Simulation summary

Compound & Space group & System & Method & Remark & Result \\
\hline
bare TiN(100) & - & surface N atom (bonded to 5 Ti, and to Hf of the adsorbate; 0.2 Å above the adsorbate-free surface's top heavy atom) beside intact adsorbed HfI4, coverage 0.86 per nm² & r2SCAN ΔSCF on r2SCAN+rVV10 geometries & its lab check passed, but had no case like this & binding energy E$_{b}$ of the nitrogen 1s level with respect to the Fermi energy after calibration to one experimental line 397.66 eV; N 1s binding energy shift relative to the substrate peak 0.44 eV; initial-state contribution to the N 1s core-level shift relative to the substrate peak 0.39 eV; final-state component of the N 1s CLS (referenced to the substrate line) 0.05 eV \\
wurtzite Al$_{0.67}$Sc$_{0.33}$N with Hf on 4.17% of the cation sites and C on 4.17% of the anion sites & - & stress-free, one quasi-random Al30Sc16Hf2C2N46 cell & r2SCAN+rVV10 & this method missed its lab check & electromechanical coupling coefficient k_t² 24.3 % \\
reduced-density amorphous InGaZnO$_{4}$ (ρ = 5.53 g cm⁻³) & - & Ga atom (bonded to 4 O; to 5 O without the defect; 2.42 Å from the defect) at an O vacancy (charge +2; the missing O was bonded to 3 Ga and 1 Zn; nearest metals Ga at 2.1 Å, Zn at 2.3 Å, Ga at 2.4 Å, Ga at 2.4 Å and Ga at 3.1 Å) & DFT (r2SCAN) & not checked against measurements; a learned potential made the glass; without the cell's charged background, about 0.2 eV higher per unit of positive charge; with the core hole its sign may differ & Ga 1s XPS binding energy shift (initial-state approximation) referenced to the mean of all Ga sites in the defect-free film 0.45 eV; initial-state Ga 1s core-level binding energy shift relative to the same atom in the defect-free structure 0.37 eV \\
polar orthorhombic (Pca21) Hf0.25Zr0.75O2 with Sc on 6.25% of the cation sites and compensating vacancies on 1.56% of the O sites & - & stress-free, one quasi-random Zr23Hf7Sc2O63 cell & hybrid DFT (HSE06) & not checked against measurements & B$_{VRH}$ 208 GPa; G$_{H}$ 105 GPa \\
oxygen vacancy in amorphous In–Ga–O (In:Ga = 1:5) & - & 180-atom sample no. 2 & hybrid DFT (HSE06) & a learned potential made the glass; not checked against measurements; the RPA puts such levels lower in energy & energy of the conduction band minimum relative to the (+2/0) transition level, between each charge state's most favourable site 0.10 eV \\
ZrB$_{2}$ & #191 & AlB2-type structure, in shear on (0001) along [1-100], other stresses relaxed & DFT (r2SCAN) & past the first instability in r2SCAN & smallest zirconium–boron separation at maximum stress between atoms that were neighbours at zero strain 2.37 Å; maximum Zr–B bond length at peak stress (bonds as defined in the unstrained crystal) 3.00 Å; d$_{min}$(B–B) at peak stress (neighbor pairs of the unstrained lattice) 1.8 Å; longest B–B bond length at peak stress (bonds as defined in the unstrained crystal) 1.83 Å \\
zinc-blende SiGe & - & complex of a hydrogen interstitial defect and a substitutional phosphorus impurity at the germanium site ($\mathrm{H_{i}}$–$\mathrm{P_{Ge}}$), an ordered alloy, charge 0 & DFT (r2SCAN) & - & Bader effective charge of an individual Si atom at a distance of 0.8 Å from the defect center 0.84 e; Ge Bader charge (mean of 3 atoms, 2.5 Å from defect centre) -0.38 e; Si Bader charge (mean of 3 atoms, 3.8 Å from defect centre) 0.67 e; Si Bader charge (mean of 3 atoms, 4.0 Å from defect centre) 0.39 e; Bader effective charge of an individual Ge atom at a distance of 4.5 Å from the defect center -0.34 e; Ge Bader charge (mean of 3 atoms, 4.7 Å from defect centre) -0.32 e \\
the reaction CHCHCCCH* → CHCHC* + CHC* on Ni/Si-terminated NiSi(111) & - & - & RPBE//rev-vdW-DF2 & no saddle was found on the path & activation energy along the proposed path, from the adsorbed reactant 1.82 eV \\
amorphous HfO$_{2}$ surface with F at an areal density of 6.7 atoms/nm² & - & surface Hf atom (bonded to 6 O and F; 3.5 Å below the surface's top heavy atom; one of 2 alike) & HSE06 ΔSCF on r2SCAN+rVV10 geometries & its lab check passed, but had no case like this; one small patch, and a learned potential made the glass; the surface is metastable, as it has a lower form; less sure for a transition metal in a compound & Hf 4f7/2 binding energy shift relative to the substrate peak 0.46 eV \\
reaction Pt(CH3)3Cp(g) + SiH3N(CH3)2(g) → PtSi(s) + CpH(g) + CH3NCH2(g) + 3/2 C2H4(g) + 3 H2(g) & - & - & optB88-vdW//rev-vdW-DF2 & this method missed its lab check, putting depositions too far uphill & electronic reaction energy ΔE$_{r}$ 0.26 eV; Gibbs reaction energy at 200 °C, all gases at 1 bar each -2.91 eV; Gibbs reaction energy at 300 °C, all gases at 1 bar each -3.47 eV; Gibbs reaction energy at 400 °C, all gases at 1 bar each -4.02 eV \\
solid Cu(C8H13N2)2 (C8H13N2 has SMILES CN=C(C)C=C1CCC[N-]1) & - & molecular crystal, space group Pbca, 8 formula units per primitive cell, an ordered model of a disordered crystal & rev-vdW-DF2 & this method missed its lab check on differences between like compounds; this functional's sublimation energies depend on the pseudopotentials & sublimation energy excluding zero-point and thermal contributions 143.9 kJ/mol; approximate solid-to-gas enthalpy change at 298 K (static energy change − 2RT) 138.9 kJ/mol; crystal dissociation energy into unrelaxed monomers 147.7 kJ/mol; ΔE$_{relax}$ (isolated molecule, crystal geometry → optimized geometry) -3.8 kJ/mol \\
HCOOH* → COOH* + H* on Rh(111) precovered with 6.0 CO/nm² & - & 1.01 nm² cell & r2SCAN+rVV10//rev-vdW-DF2 & the same calculation in rev-vdW-DF2 missed its lab check on clean surfaces' barriers; any barrier to entering the layer is left out; the slab's lower magnetic state isn't used & E$_{TS}$ relative to the gas-phase reactant -0.73 eV \\
a-Ir$_{65}$Si$_{35}$ & - & melt-quenched & DFT-PBEsol & not fully relaxed; a learned potential made the glass & N(E$_{F}$) 0.56 states/(eV atom) \\
amorphous indium gallium zinc oxide with an atomic ratio of In:Ga:Zn = 1:4:1 & - & Ga atom (neighbours O at 1.79, 1.85, 1.87 and 2.00 Å; nearest metal Ga at 2.91 Å; 3.93 Å from the defect) at an O vacancy (charge +1; the missing O was bonded to 3 Ga; nearest metals Ga at 1.7 Å, Ga at 1.9 Å, Ga at 2.6 Å, Zn at 3.4 Å and Ga at 3.4 Å) & LAK on r2SCAN geometries & a learned potential made the glass; this form is never the stable one in HSE06 & s-orbital spin population in the atom's PAW sphere -0.002 electrons; p component of the local spin magnetization in the PAW sphere -0.003 electrons; on-site d spin population (PAW sphere) 0.002 electrons \\
polar Pca2₁ phase of Hf$_{0.5}$Zr$_{0.5}$O$_{2}$ with 6.25 cat.% Y and F on 3.12% of anion sites & - & stress-free, one quasi-random Hf15Zr15Y2O62F2 cell, uniform polarization reversal with oxygen crossing the cation planes, through Pbcm & DFT (LDA) & not checked against measurements & ferroelectric switching barrier 143.6 meV per formula unit; end-point energy difference of the switching path (final minus initial) at fixed dopant arrangement 0.9 meV per formula unit; c-axis spontaneous polarization, half the polarization change on switching 64.9 μC cm⁻² \\
one hydrogen atom introduced into the amorphous TiN structure & - & in one cell, at the most stable site, with nearby atoms Ti 1.85, Ti 1.90, Ti 1.91 Å away & DFT (r2SCAN) & a learned potential made the glass & Bader charge Q$_{B}$ of hydrogen -0.56 e; estimated partial volume per H atom 0.5 Å³; maximum host-atom displacement (Ti atom) 0.04 Å \\
elementary step SiH$_{3}$* + * → SiH$_{2}$* + H* on tetragonal WSi$_{2}$(112) with Si termination & - & - & optB88-vdW//rev-vdW-DF2 & not checked against measurements & surface reaction energy ΔE, each adsorbate in its own cell -0.34 eV \\
the aqueous cleavage of the Si-Si bond of SiF2-Si on an edge of a ten-atom cage cut from silicon and capped with H, as on a (100) face (a cluster model of silicon) by F⁻ & - & 3 further explicit waters, etchant at 1 mol/L, associative path & ωB97M-V/SMD//B3LYP-D4 & this method missed its lab check; no saddle was found, so a constrained structure stands in for it & electronic energy of the first transition state (Si-F bond formation) relative to the separated reactants -40.2 kJ/mol \\
gas-phase reaction MoO2Br2 → MoOBr2 + O & - & - & a collision-limit estimate on r2SCAN-D4//PBE0-D3(BJ) with Lindemann falloff & not checked against measurements & log10 of the upper limit to the rate constant in s⁻¹ at 300 °C in 100 Pa of N$_{2}$ -38.9 \\
copper at the coincidence-lattice interface of ruthenium (0001) with the titanium-terminated (111) face of TiN & - & one solute atom per 1.01 nm², matched at 16:13 surface cells, rotated by 13.9°, TiN strained by 0.3% and 0.3% & DFT (r2SCAN) & not checked against measurements; an idealized interface, with no sites tried inside the TiN; the conductor would break within itself first & fracture-surface segregation energy of a solute in Ru, from a bulk substitutional site to the Ru fracture surface, negative if bound -0.83 eV \\
rhodium monovacancy on the mixed aluminum–rhodium termination of CsCl-type RhAl(110) & - & ideal cut & PBEsol + transition-state theory with r2SCAN vibrations & the same calculation in r2SCAN missed its lab check on pure metals' adatoms & log10 of the single-defect diffusivity in the [001] direction in cm² s⁻¹ at 300 °C -20.8; log10 [δ_sD_s (cm³/s)] along [001], 100 °C, stoichiometric compound -52.6; log10 [δ_sD_s (cm³/s)] along [001], 300 °C, stoichiometric compound -37.8; log10 [δ_sD_s (cm³/s)] along [001], 400 °C, stoichiometric compound -33.6 \\
amorphous In-Ga-Zn oxide (In:Ga:Zn = 4:2:3) & - & Ga atom (with a share of the trapped electrons; neighbours O at 1.86, 1.87 and 1.90 Å; nearest metal In at 2.66 Å; 3.66 Å from the defect) at an O vacancy holding one H (charge -1; as H on metal; the missing O was bonded to 2 In and 1 Ga; nearest metals Ga at 1.7 Å, In at 2.1 Å, Zn at 2.7 Å, In at 3.4 Å and Zn at 3.5 Å) & DFT (r2SCAN) & such values missed their lab check; a learned potential made the glass; it may ionize in a larger cell; metals trap two of the electrons, and in HSE06 such forms are almost never as stable as charge +1; includes a lasting rearrangement of the glass & ⁷¹Ga quadrupolar coupling constant C_Q 19.9 MHz; asymmetry parameter η of the electric field gradient tensor 0.65 \\
SiOCH model surface of methylated a-SiO$_{2}$ (2.8 Si-CH$_{3}$/nm², 1.4 OH/nm²) & - & tricarbonyl(2,3-dimethylbutadiene)ruthenium adsorbed, 1.45 nm² cell & r2SCAN+rVV10 & one patch of a glass that a learned potential made; the slab may have a lower form & change in surface dipole moment per simulation cell upon adsorption (positive when its positive end faces outward) -0.15 e Å; ZPE correction to the adsorption energy 0.04 eV; harmonic adsorption entropy at 250 °C and 1 bar -205 J/(mol K) \\
reaction Co(Me-amd)* → Co* + Me-amd* on Co/Si-terminated CoSi(100) & - & Me-amd: N,N'-dimethylacetamidinate & r2SCAN+rVV10//rev-vdW-DF2 & this method puts whole depositions too far uphill; the energy of spin polarization is rev-vdW-DF2's; the slab's lower magnetic state isn't used & surface reaction energy ΔE, each adsorbate in its own cell 0.44 eV \\